Computed values

WMo2S4TeSe, sheet, biaxial strain ε∥ = -3% by PBE0@PBE -> calculated minimum direct band gap 2.884 eV
ordered Mg0.5Zn0.5SiN2 (Pc, #7), +2.4% uniaxial strain parallel to [010] by hybrid DFT (HSE06) -> calculated electronic band gap 4.88 eV